Crystal	Symmetry	System	Functional	Remark	Wavenumber of the lowest-lying optical phonon at the Brillouin zone centre (negative if imaginary) [cm⁻¹]
strontium aluminum niobate (Sr2AlNbO6)	I4/m	-	DFT-HSE06	doubtful	53.93
In5AlAs2Sb4	P3m1	(0001)-plane biaxial strain: +1%	DFT-r2SCAN	-	25.02
TaNbFe	Imma	-	MACE-MPA-0 (machine-learned potential)	-	28.91
HfGe2SiO8	I-4m2	-	DFT-r2SCAN	-	74.50
CsBaBr3	I4/mcm	-	HISS	-	-27.26
full-Heusler MnFe2Si	-	-	DFT-PBEsol	-	248.9
VPd	Pmma	+1.5% uniaxial strain along [100], other dimensions held	DFT-r2SCAN	-	33.29
Mg4Ta2O9	P63/m	-	SevenNet-l3i5 (machine-learned potential)	-	-131.5